First-principles data

We ran HSE06 on a Si dangling bond (three C back bonds) near the interface of SiO2 with the polar faces of 4H-SiC (0.8 Å into the 4H-SiC from interface 1, the Si face, (0001), of 4H-SiC against SiO2, total charge 0, reaction: Si• + H2S → Si-SH + H) (remark: one path at one site in one model; more than one step, with one saddle converged; not checked against measurements) and found that its forward barrier is 1.67 eV and its reverse barrier is 0.07 eV. When aqueous-phase rupture of the Zr–O linkage in Zr(OH)3-OZr(OH)3, a cluster mimicking ZrO2, by HF2⁻ in the presence of NH4⁺ (with 3 extra waters treated explicitly, 1 mol L⁻¹ preassembled etchant, metal first coordinates the incoming group) is calculated with r²SCAN-D4/SMD//B3LYP-D4 (remark: this method missed its lab check; the metal has fewer neighbors than in many solids, so may react far more easily than its film; the metal may hold too few waters; ωB97M-V's barriers on metals are below measured ones; forms with a further bridge, which can be much lower, were left out), the log10 of the Eyring rate per bond in s⁻¹ (25 °C, 1 mol/L of preassociated etchant) is 5.2. When CH2OH on Rh(211) with 9.4 preadsorbed CO per nm² (surface cell area 1.07 nm²) is calculated with optB88-vdW//rev-vdW-DF2 (remark: the same calculation in rev-vdW-DF2 missed its lab check on clean surfaces), the formation energy (against CH4(g), H2O(g) and H2(g)) is 1.38 eV and the change in adsorption energy from the clean surface (positive if weaker) is 0.84 eV. When substitutional bismuth on the titanium site (Bi(Ti)) in titanium trialuminide in I4/mmm, #139 is calculated with r2SCAN (remark: not checked against measurements), the solution energy (against bulk Bi and bulk Ti) is 4.44 eV. When Fe migration by the interstitial mechanism in IrO2 in P42/mnm is calculated with r2SCAN, the Bader charge of Fe (at the transition state) is 1.46 e, the magnetic moment of Fe (at the transition state) is 3.54 μB, the relaxation volume (at the transition state) is 10.6 Å³, the shortest Fe-O distance (at the transition state) is 1.91 Å and the shortest Fe-Ir distance (at the transition state) is 2.42 Å. We ran PBEsol ΔSCF on r²SCAN+rVV10 geometries on a C atom (in CH3; bonded to 3 H, and to Zn of the surface) of the adsorbed product of the step InMe3 → InMe2* + Me* on clean wurtzite ZnO(10-10) (surface coverage 0.75 nm⁻²) (remark: not checked against measurements; the product may have lower forms) and found that its core-level C 1s binding-energy shift (relative to C bonded to 3 H and In in gaseous InMe3) is -1.47 eV. When the gas-phase dissociative ionization e⁻ + YCl2(NEt2) → YCl2⁺ + NEt2 + 2 e⁻ is calculated with B2GP-PLYP-D3(BJ)//ωB97X-D3(BJ) (remark: not checked against measurements), the thermochemical threshold energy at 0 K is 10.48 eV. We ran rev-vdW-DF2//r²SCAN+rVV10 on the removal of one surface atom as TaH(g) on cubic-phase TaN (100) surface, bare before adsorption, with 2.6 × 10¹⁴ H atoms/cm² adsorbed (0.77 nm² surface cell) (remark: not checked against measurements; an upper bound; r2SCAN+rVV10's magnetism here may be an artefact; the starting surface has a lower form) and found that its removal energy (at the easiest site found, with any ligands taken from the surface) is 9.06 eV. We ran HSE06-D3(BJ)//r²SCAN+rVV10 on the etch step (*O)SiF3 + H2O(g) → *OH + SiF3(OH)(g) (H2O breaking the last Si-O back bond; once the site has reacted with 3 HF) on bare α-quartz SiO2(0001), closed by siloxane bridges (1.44 nm² cell) (remark: one edge is a state of the slab's back) and found that its lowest unoccupied level of the slab (after the step, with any gaseous product gone, relative to vacuum) is -1.90 eV. When the reaction AlMe* → Al* + Me* (further dissociation; following AlMe3 → AlMe2* + Me* and then AlMe2* → AlMe* + Me*; the grafted Al is bonded to three Cu of the surface) on bare Cu(111) (0.88 nm² cell) is calculated with r²SCAN+rVV10 (remark: not checked against measurements), the reaction energy is 1.39 eV and the reaction energy (to the product, at the best site found) is 0.59 eV. When I adsorbed on the Si-terminated (112) surface of tetragonal WSi2 with 6.4 preadsorbed Br atoms per nm² (surface cell area 1.24 nm²) is calculated with r²SCAN+rVV10//rev-vdW-DF2 (remark: the same calculation in rev-vdW-DF2 missed its lab check on clean surfaces; the surface itself rearranges; the layer rearranges into a higher form than its reference, and a lower one may exist; the layer has a lower arrangement that the search missed), the adsorption energy (negative if bound) is -2.12 eV and the change in adsorption energy from the clean surface (positive if weaker) is 0.72 eV. When the reaction Ir(EtCp)(cod)* → Ir(cyclo[CH2CH2CHCHCH2CHCHCH])(EtCp)* + H* on Ir(100) (cod: 1,5-cyclooctadiene) is calculated with harmonic transition-state theory on RPBE//rev-vdW-DF2, the log10 of the reaction probability per collision from the gas (300 °C) is -12.2. When the complex formed by an oxygen vacancy and substitutional scandium on the hafnium site (V(O)–Sc(Hf)) in m-hafnium oxide (charge 0, spin 1/2, on the O site with 3 Hf at a mean 2.08 Å, about C1 symmetry, nucleus: Hf with 6 O at 2.03 to 2.22 Å, with the most spin) is calculated with DD-PBE0 on HSE06 geometries (remark: hardly checked against measurements for such a metal; the orbital term is left out, and may be large; the isotropic part lacks core polarization), the isotropic ¹⁷⁷Hf hyperfine coupling a is 175 MHz and the axial ¹⁷⁷Hf hyperfine coupling b (A∥ = a + 2b) is 13.6 MHz. When a substrate-free Hf0.5Zr0.5O2 film 6 cation layers thick, cut parallel to the (001) plane of the monoclinic P21/c crystal (2×1 lateral cell, Hf and Zr alternating plane by plane, bare surfaces, 2 Sc on Hf sites and 1 O vacancy per 53 Å² cell, dopants in the middle layers) is calculated with LDA on r²SCAN+rVV10 geometries (remark: not checked against measurements; its sign can depend on which middle layer the dopants took), the change on doping in the vacuum-level step (face with the higher vacuum level before doping minus face with the lower vacuum level before doping) is -0.29 eV. When oxygen interstitial migration in zirconium nitride in Fm-3m, #225 (at 1 bar O2, assuming a dilute solution and no compound formation) is calculated with r²SCAN + harmonic transition-state theory (remark: not checked against measurements; beyond the dilute limit, so only a formal value), the log10 of the permeability in atoms/(m s) (100 °C) is -3.1, the log10 of the permeability in atoms/(m s) (400 °C) is 6.3 and the log10 of the permeability in atoms/(m s) (800 °C) is 10.8. We ran LAK on r²SCAN geometries on a Zn atom (bonded to 4 O at 1.87 to 2.11 Å) in amorphous ternary oxide containing indium and zinc in a mole ratio of 2 to 1 (melt-quench model no. 6, without defects) (remark: such values missed their lab check; a learned potential made the glass; the sign means little, as η is near 1) and found that its quadrupole coupling C_Q of ⁶⁷Zn is -26.1 MHz.